Computed values

formula; case; functional; remark; result
NH₂/OH/NH-terminated amorphous Si₂N₂O (1.7, 3.4 and 3.4 groups/nm², respectively); "reaction Hf(NMe2)4 → HfC8H24N4(H)* (in which the surface's O-H bond parts, with what it took from the surface in brackets; Hf(NMe2)4 = tetrakis(dimethylamido)hafnium), surface cell area 1.18 nm², p = 10 Pa"; transition-state theory on HSE06-D3(BJ)//r²SCAN+rVV10; "r2SCAN+rVV10 missed its lab check on sticking probabilities; crowded by its periodic images; from a constrained structure, not a true saddle; its edge-sharing tetrahedra may be unusually reactive; one patch of a glass that a learned potential made; the adsorbed molecule has a nearly broken bond; the product can fall back, so it assumes a further step that takes 1 s; the slab has a lower form; with estimated vibrations"; "base-10 logarithm of the per-site net rate in s⁻¹ at 150 °C, assuming no competing reactions -3.4; base-10 logarithm of the per-site net rate in s⁻¹ at 250 °C, assuming no competing reactions -6.8; base-10 logarithm of the per-site net rate in s⁻¹ at 350 °C, assuming no competing reactions -9.2; base-10 logarithm of the per-site net rate in s⁻¹ at 450 °C, assuming no competing reactions -10.9"
the aqueous conversion of [Hf(C2H3O2)(OH)(H2O)4]²⁺ (pentagonal bipyramidal, singlet, ligand bound by 2 carboxyl O) to [Hf(C2H3O2)(OH)(H2O)5]²⁺ (dodecahedral, singlet, ligand bound by 2 carboxyl O); "balanced by liquid water; ligand, in any protonation state: acetate"; r²SCAN-D4/SMD//B3LYP-D4 with no outer waters; not checked against measurements; Gibbs energy change under standard-state conditions at 25 °C 6.1 kJ mol⁻¹
H_i in a supercell of m-HfO₂(010) between TiN(001) electrode slabs; host: monoclinic HfO₂, distance from electrode surface plane: 4.2 Å at interface 1, defects per unit area: 9.4×10¹³ cm⁻²; LAK; "one site in one model; includes another atom's leaving its site; includes a wider rearrangement of the stack; only its sign was checked against measurements"; shift of the metal/oxide barrier for electrons (positive toward higher effective work function) 0.30 eV
free pair of neutral cobalt and hafnium atoms; vs. Ecm, classical scattering on the repulsive part of V(r), lowest state found; scalar-relativistic ωB97M-V; not checked against measurements; "transport cross-section σtr at E = 100 eV 3.84 Å²; transport cross-section σtr at E = 300 eV 2.56 Å²; transport cross-section σtr at E = 1000 eV 1.52 Å²; transport cross-section σtr at E = 3000 eV 0.852 Å²"